Q: What does r2SCAN+U give for CsTlCu2O2 (Imm2)?
A: The crystal density is 6.24 g/cm³ and the energy above the convex hull of competing phases is 28 meV/atom.

Task: estimate the r2SCAN result for Zr4B2C2O (P-3m1, no. 164).
Answer: phonon-limited resistivity at room temperature along the most conductive direction (r2SCAN) 10.18 μΩ-cm, ρ_max/ρ_min over crystal directions in r2SCAN 4.64, electrical resistivity due to phonon scattering at 77 K, calculated with Ziman's formula and the r2SCAN functional 0.82 μΩ-cm, temperature coefficient of the phonon-limited resistivity at room temperature in r2SCAN 0.469 % per K, Drude momentum relaxation time at room temperature calculated with r²SCAN 20.6 fs and unscreened plasma frequency ωp from the r²SCAN functional 4.15 eV

Task: estimate the r2SCAN+DMFT at 600 K with a fixed double counting result for Fe2TaSi (Fm-3m, no. 225) (double counting: fixed, bands: r2scan, kelvin: 600).
Answer: resistivity change with the assumed scattering rate scaled by 0.1 38 % and κel (DMFT, PM phase, T = 600 K) 4.8 W/(m K)

Task: estimate the r2SCAN+rVV10 with the gap of HSE06, with independent particles result for Bi5Pd2Ge3Sb5O30 (C2).
Answer: imaginary part of the film's refractive index at 193 nm 1.16 and refractive index n of the film at 193 nm 2.20

Q: What does PBEsol give for Ca3Cr2O8 (C2/c)?
A: The G-modulus is 37 GPa and the tensile modulus is 99 GPa.

Q: What does PBEsol give for CaCu5-type YCu5?
A: The minimum eigenvalue of the electron-phonon resistivity tensor ρe-ph at room temperature is 5.98 μΩ-cm, the ratio of the largest to the smallest principal resistivity is 2.26, the phonon contribution to the electrical resistivity at 77 K (Ziman formula) is 1.67 μΩ-cm, the phonon-limited temperature coefficient of resistivity α (300 K) is 0.355 % per K, the electron mean free time in the Drude model at room temperature is 15.2 fs and the unscreened plasma energy ħω_p calculated with the PBEsol functional is 5.81 eV.

Q: What does r2SCAN give for MnPo (P63/mmc)?
A: The formation energy per atom is -0.29 eV atom⁻¹.

Q: What does r2SCAN+rVV10 give for BaPb2O (P4/nmm)?
A: The cell volume per atom is 25.8 A^3/atom.

Task: estimate the r2SCAN result for the (101) facet of TiMoC2 (C2/m, no. 12).
Answer: surface formation energy 1.52 J/m2

Q: What does HSE06 give for Tl4Al3Ge3O12F (P-43n)?
A: The calculated minimum direct band gap is 4.89 eV.

Q: What does perturbation theory (r2SCAN) give for InGeAsSe (R3m) (temperature: 300, bands: hse06, carriers: electrons, doping: 19)?
A: The optical dielectric constant (AMSET input) is 9.7.

Q: What does r2SCAN give for Li6Zn13O16 (P-43n, no. 218)?
A: The formation energy per atom is -1.70 eV atom⁻¹.

Task: estimate the r2SCAN+rVV10 result for YCo4Sn3Sb9 (Cm, no. 8).
Answer: crystal density 7.91 g/cm³ and E_coh per atom 3.73 eV atom⁻¹

Task: estimate the r2SCAN result for TiW8Bi (P4/nmm, no. 129).
Answer: formation energy per atom -0.02 eV atom⁻¹

Q: What does r2SCAN give for ordered Mg0.2Cd0.05Zn0.75Cu (R-3m, no. 166)?
A: The width of the photon-energy range with indefinite permittivity is 0.00 eV, the C* is 33, the L* value is 81, the colour coordinate a* is 30, the b* (yellowness/blueness) is 11 and the smallest eigenvalue of the plasma frequency tensor is 7.96 eV.

Q: What does r2SCAN give for Ti2SnO6 (Pbcn, no. 60)?
A: The cell volume per atom is 10.7 A^3/atom.